Q: What does LDA give for MnTa2F12 in P-1?
A: The largest local spin magnetic moment μ$_{spin}$ is 4.569 μB.

Task: estimate the TM result for a sheet of monoclinic BiTe$_{2}$ in C2/m (3 layers thick).
Answer: electron affinity χ 3.9 eV